Simulation summary

Cd3SiS (P3m1) | r2SCAN meta-GGA | formation energy 0.1 eV/atom
ordered AuIn1.25Ga0.75 (P-43m, no. 215) | AM05 (remark: doubtful: it includes the strain energy of another functional's geometry) | formation energy -0.2 eV/atom
InS (C2/m, no. 12) | DFT (PBE) (remark: doubtful: it includes the strain energy of another functional's geometry) | formation energy -0.5 eV/atom; vs experiment: InS (Pnnm): formation enthalpy -138.1 kJ/mol (298.15 K)
W2TeO9 (Cm, no. 8) | DFT (PBEsol) (remark: doubtful: it includes the strain energy of another functional's geometry) | formation energy -1.8 eV/atom
ilmenite FeTiO3 (R-3) | DFT (PBE) | formation energy -2.2 eV/atom; vs experiment: formation enthalpy -1231.9 kJ/mol (ilmenite, 298 K, internally consistent dataset, optimised value)
CaB6 (Pm-3m, no. 221) | DFT (PBEsol) | formation energy -0.4 eV/atom; vs experiment: formation enthalpy -28.6 kcal/mol (298 K)
V2Ti3Si3 (P63/mcm, no. 193) | DFT (PBE) | formation energy -0.8 eV/atom
AlCuCoHf (Pmm2, no. 25) | DFT-LDA | formation energy -0.2 eV/atom
AlFe2Mo (I4/mmm, no. 139) | LAK (remark: doubtful: it relaxed to a cell whose proportions differ from the given one's by over 8%) | formation energy -0.1 eV/atom
NaS (Pm-3m, no. 221) | r2SCAN meta-GGA | formation energy -0.6 eV/atom; vs experiment: Na2S2 (P-62m): formation enthalpy -397 kJ/mol (298 K)
LuGaO3 (R3, no. 146) | MACE-MPA-0 (machine-learned potential) | formation energy -2.8 eV/atom
Re2S3Se (P-3m1) | r2SCAN+D3(BJ) | formation energy -0.3 eV/atom